Simulation summary

compound, space group, theory, avg. NN distance at the Y site (6 neighbors) [angstrom]
AlY2ScN4, P2/m, DFT (r2SCAN), 2.378
Y2Se3 (yttrium(III) selenide), P21/m, DFT (PBEsol), 2.846